compound	case	method	remark	ΔE_elec of reaction [eV]	Gibbs reaction energy at 200 °C, all gases at 1 bar each [eV]	Gibbs reaction energy at 300 °C, all gases at 1 bar each [eV]	Gibbs reaction energy at 400 °C, all gases at 1 bar each [eV]
the reaction Ni(Me-amd)2(g) → Ni(s) + 1/2 C2H4(g) + 4 HCN(g) + 3 CH4(g)	Me-amd: N,N'-dimethylacetamidinate	optB88-vdW//rev-vdW-DF2	this method missed its lab check, putting depositions too far uphill	3.34	-1.83	-2.78	-3.72
reaction WOF4(g) + 2/3 CH3CH2OH(g) → W(s) + 1/3 CO2(g) + CO(g) + 4 HF(g)	-	r2SCAN+rVV10//rev-vdW-DF2	this method missed its lab check, putting depositions too far uphill	4.70	2.10	1.60	1.10
reaction MoOF4(g) + 5/3 CH3CH(CH3)OH(g) → Mo(s) + 3/2 CH3C(CH3)O(g) + 1/2 CO2(g) + 1/6 H2O(g) + 4 HF(g)	-	RPBE//rev-vdW-DF2	this method missed its lab check, putting depositions too far uphill	2.72	0.10	-0.40	-0.91
reaction 7/3 Al(C2H5)3(g) + RuCl4(g) → RuAl(s) + 4/3 AlCl3(g) + 7 C2H4(g) + 7/2 H2(g)	-	r2SCAN+rVV10//rev-vdW-DF2	this method missed its lab check, putting depositions too far uphill	-0.50	-6.59	-7.66	-8.71
the reaction Ir(C2H4)2(acac)(g) → Ir(s) + C2H4(g) + 5/2 C2H2(g) + 2 CO(g) + 3 H2(g)	acac: acetylacetonate	RPBE//rev-vdW-DF2	this method missed its lab check, putting depositions too far uphill	7.53	1.23	0.13	-0.97
the reaction ZrI4(g) + 3 SiH3CH3(g) → ZrSi2(s) + SiI4(g) + 3 H2(g) + 3 CH4(g)	-	optB88-vdW//rev-vdW-DF2	this method missed its lab check, putting depositions too far uphill	-0.25	-1.43	-1.67	-1.93
gas–solid reaction Ti(CH3)Cl3(g) + 2 SiH4(g) → TiSi2(s) + 2 H2(g) + CH4(g) + 3 HCl(g), written per Ti(CH3)Cl3 molecule	-	RPBE//rev-vdW-DF2	this method missed its lab check, putting depositions too far uphill	1.25	-0.22	-0.53	-0.84
reaction Co(EtCp)2(g) + 28 N2O(g) → Co(s) + 14 CO2(g) + 9 H2(g) + 28 N2(g)	-	optB88-vdW//rev-vdW-DF2	this method missed its lab check, putting depositions too far uphill	-65.21	-82.63	-85.67	-88.78
reaction Rh(C2H4)2(acac)(g) + 43/6 O3(g) → Rh(s) + 7 CO2(g) + 2 CO(g) + 15/2 H2O(g)	acac: acetylacetonate	rev-vdW-DF2	this method missed its lab check, putting depositions too far uphill	-52.25	-57.79	-58.97	-60.13
reaction Cu(P(CH3)3)(acac)(g) + 3 Al(C2H5)3(g) → CuAl2(s) + Al(C2H5)2(acac)(g) + P(CH3)3(g) + 7/2 C2H4(g) + 7/2 C2H6(g)	acac: acetylacetonate	rev-vdW-DF2	this method missed its lab check, putting depositions too far uphill	-2.40	-5.33	-5.90	-6.45